DFT results

Q: What does r2SCAN ΔSCF give for an O atom (of a hydroxyl; neighbours In at 2.17 Å (which has 5 O), In at 2.30 Å (5 O), In at 2.36 Å (5 O); H at 0.970 Å; 0.97 Å from the defect) at two interstitial H from a split H2 (charge 0; as one H on metal and a hydroxyl; the metals nearest to either H are In at 1.8 Å, Zn at 2.3 Å, Zn at 2.4 Å, In at 2.8 Å and In at 2.8 Å) in amorphous In-Zn oxide (In:Zn = 5:1) (remark: a learned potential made the glass)?
A: The core-level O 1s binding-energy shift (relative to its element's mean in the defect-free film) is 2.33 eV.

Task: estimate the PBEsol ΔSCF on r2SCAN+rVV10 geometries result for an O atom (in HO2; bonded to H and O; donating an H bond to O) of reacted O3 (split into HO2 (with H from the slab, on Hf) and H2NO (with NH2 from the slab, with no bond to the surface)) on monoclinic HfO2(001) after amination, with bridge-bonded NH2 at 3.8 nm⁻² and bridge-bonded OH at 3.8 nm⁻² (coverage 0.95 per nm²) (remark: not checked against measurements; the surface is metastable, as it has a lower form; other products may be lower; less sure, as electrons probably drifted into a level that the hole pulls down).
Answer: core-level O 1s binding-energy shift (relative to O bonded to 2 O in gaseous O3) -9.78 eV

Q: What does HSE06 ΔSCF give for an O atom (bonded to 1 H at 0.97 Å and 2 Hf at 2.15 to 2.26 Å; bonded to the added H; 4.7 Å into the amorphous HfO2 from the SiO2/HfO2 interface nearest the channel's lower face) at interstitial H (charge +1; 5.2 Å into the amorphous HfO2 from the SiO2/HfO2 interface nearest the channel's lower face) in a stack of HfO2/SiO2/Si(110) (remark: atoms' shifts narrowly missed their lab check; one small model of the interface; includes a wider rearrangement of the stack; includes this model's interface dipole)?
A: The core-level O 1s binding-energy shift (relative to the mean line inside the amorphous SiO2 on the channel's upper face without the defect) is -0.14 eV.

Task: estimate the HSE06 ΔSCF on r2SCAN+rVV10 geometries result for an O atom (in CHO2; bonded to C, and to La of the surface; accepting 3 H bonds from O) of reacted HCOOH (split into CHO2 (on La) and H (on O)) on hydroxylated hexagonal La2O3(0001), with 10.0 OH per nm² (coverage 0.83 per nm²) (remark: its lab check passed, but had no case like this; one of several forms of this termination; the surface is metastable, as it has a lower form; the substrate's O line converged slowly; other products may be lower; a little less sure, as it converged slowly).
Answer: core-level O 1s binding-energy shift (relative to the substrate's own line) 3.08 eV

Task: estimate the PBEsol ΔSCF on HSE06 geometries result for an O atom (bonded to 3 Hf at 2.15 to 2.60 Å and 1 In at 2.18 Å; 2.3 Å from the defect's centre; 0.4 Å into the amorphous HfO2 from the interface) at an O vacancy (charge +2; at the interface) in a stack of non-crystalline HfO2 layer over a non-crystalline In2O3 underlayer (remark: atoms' shifts narrowly missed their lab check; one small model of the interface; includes a wider rearrangement of the stack; includes this model's interface dipole).
Answer: core-level O 1s binding-energy shift (relative to the mean line inside the amorphous In2O3 without the defect) 0.37 eV, initial-state part of the O 1s shift (relative to the mean line inside the amorphous In2O3 without the defect) 0.25 eV and final-state (screening) part of the O 1s shift (relative to the mean line inside the amorphous In2O3 without the defect) 0.12 eV

Task: estimate the PBEsol ΔSCF on r2SCAN+rVV10 geometries result for an O atom (bonded to C and Ti, and to Mg of the surface; one of 4 alike) of intact adsorbed Ti(OiPr)4 on bare MgO(100) (coverage 0.57 per nm²) (remark: not checked against measurements).
Answer: core-level O 1s binding-energy shift (relative to O bonded to C and Ti in gaseous Ti(OiPr)4) -0.87 eV

Q: What does r2SCAN ΔSCF give for an O atom (bonded to 2 Hf at 2.12 to 2.23 Å and 2 Zr at 2.20 to 2.33 Å; 3.2 Å from the defect's centre; 4.0 Å into the orthorhombic Hf0.5Zr0.5O2 from the electrode's outer plane that the polarization points towards) at interstitial O (1.9 Å into the orthorhombic Hf0.5Zr0.5O2 from the electrode's outer plane that the polarization points towards) in a stack of orthorhombic Hf0.5Zr0.5O2 between W(001) electrodes with 6.0 more O per nm² (remark: atoms' shifts narrowly missed their lab check; one small model of the interface; the stack has a lower, rebuilt form; includes a wider rearrangement of the stack)?
A: The core-level O 1s binding-energy shift (relative to the same atom without the defect) is -0.53 eV.

Task: estimate the LAK ΔSCF on r2SCAN geometries result for an O atom (of a hydroxyl; neighbours Zn at 1.90 Å (which has 4 O), In at 2.14 Å (5 O); H at 0.972 Å; 0.97 Å from the defect) at interstitial H (charge +1; as a hydroxyl; nearest metals Zn at 2.5 Å, In at 2.7 Å, Zn at 3.0 Å, Zn at 3.1 Å and Ga at 3.4 Å) in amorphous InGaZnO4 of low density (5.24 g/cm³) (remark: a learned potential made the glass; includes a lasting rearrangement of the glass; without the cell's charged background, about 0.2 eV higher per unit of positive charge).
Answer: core-level O 1s binding-energy shift (relative to its element's mean in the defect-free film) 1.08 eV